First-principles data

## cubic Cd3 In4 La4 Mg4 Zn1 in P-43m
PET-MAD-S 1.6 (machine-learned potential) results
transverse wave speed c_T in a polycrystalline solid: 1.589 km/s
Debye characteristic temperature from elastic data: 182.0 K

## monoclinic Pb5 S1 Se3 Te1 in Cm, neutral Se vacancy (V_Se) (site 1 of 3), calculated in a cell of 30 atoms
r²SCAN results
mean radial shift ⟨Δr⟩ of the defect's first neighbours (negative if inward): -0.107 Å
greatest distance moved by any host atom: 0.237 Å

## tetragonal Co1 Ni1 Pt2 in P4/mmm
GGA-PBEsol results
heat of formation: -0.09 eV atom⁻¹

## cubic B1 Cu2 Pd6 in Fm-3m
vdW-DF3-opt1 results
remark: doubtful
density of states within about 0.4 eV of the Fermi energy: 0.633 states/eV per atom

## tetragonal Pd1 Ta1 in P4/mmm, (110) slab, 11.8-Å-thick slab
GGA-PBEsol results
surface energy σ: 2.62 J/m^2

## tetragonal N1 Sc3 Si1 in P4/mbm, (100) slab, 6.0-Å-thick slab
HSE06 results
computed energy band gap: 0.00 eV

## trigonal Hf2 Se8 Ti1 Zr1 in P3m1, neutral Se vacancy (V_Se) (site 4 of 8), pure-element reservoirs, 36-atom supercell
r2SCAN+rVV10 results
remark: doubtful: it includes the strain energy of another functional's geometry
energy of formation: 4.08 eV

## Ca3Ir2Ga in R-3c
r²SCAN results
unit-cell edge length a: 8.383 Å
unit cell dimension c: 14.55 Å

## Bi1 N1 Y2, (100) slab, around 11 Å in thickness, indices relative to the ordered structure's axes, outermost Y exchanged for La
GGA-PBEsol results
⟨d_NN⟩: 2.465 Å
out-of-plane distance between the outermost atoms: 9.539 Å
nearest-neighbour distance from a substitution site to the rest of the slab: 2.442 Å

## trigonal C2 N3 Nb4 W1 in P3m1
PET-OMat-S (machine-learned potential) results
heat of formation: -0.62 eV atom⁻¹

## monoclinic Li2 Mg1 S2 Se2 Zr1 in P2/m
r²SCAN results
computed energy band gap: 0.99 eV

## rhombohedral Co1 Ni3 Ta1 Zr1 in R3m
RPA@PBEsol results
remark: doubtful: it includes the strain energy of another functional's geometry
heat of formation: -0.26 eV atom⁻¹

## Ta2W3MoN6 in P3m1
HSE06 results
density of states within about 0.4 eV of the Fermi energy: 0.483 states/eV per atom

## tetragonal Hf1 Nb1 O4 in P-421m, neutral O vacancy (V_O) (next to 2 Hf and 1 Nb), calculated in a cell of 24 atoms
PBEsol+DMFT results
maximum PM-phase persistent d-shell moment: 0.627 μB
largest instantaneous d-shell moment m_inst: 1.557 μB

## YFBr2 in P63/mmc, sheet, 2 layers
LDA results
EA: 3.90 eV

## orthorhombic Cu1 K1 S1 in Pnma, (001) slab, 12.4-Å-thick slab
r²SCAN results
EA: 2.43 eV

## α-Sn, Se at a substitutional site (Se_Sn), site fraction 1/32
LDA results
remark: doubtful: the average over energy may be far from the value at the Fermi level itself, and can even change the other way
density of states within about 0.4 eV of the Fermi energy: 0.204 states/eV per atom

## Ni3InSn2 in P6/mmm, Pb substituting for In, 1 in 6
HSE06 results
density of states within about 0.4 eV of the Fermi energy: 0.281 states/eV per atom

## monoclinic Ag1 Mn1 Pt2 in P2/m, Cu on the Pt site (Cu_Pt), site fraction 1/16
r2SCAN+rVV10 results
remark: doubtful: it includes the strain energy of another functional's geometry
substitution energy: 0.57 eV

## tetragonal Ca1 Cu2 Ge1 S4 in I-42m, P on the S site (P_S), site fraction 1/16
LDA results
remark: doubtful: it includes the strain energy of another functional's geometry
substitution energy: 1.74 eV

## tetragonal Al4 Cr1 Fe5 in P4/mmm
PET-OMat-S (machine-learned potential) results
lowest zone-center optical phonon frequency (negative if imaginary): 103.5 cm⁻¹

## orthorhombic S1 Se1 Te1 Zn3 in Imm2, (100) slab, 8.1-Å-thick slab
GGA-PBEsol results
EA: 3.75 eV

## FeCoNi4S8 in I-4m2, neutral Co-on-Ni antisite, 28-atom cell
HSE06 results
density of states within about 0.4 eV of the Fermi energy: 0.336 states/eV per atom

## orthorhombic Ti1 Zn1 Zr4 in Cmmm, (100) slab, 10.8-Å-thick slab
HISS results
computed energy band gap: 0.00 eV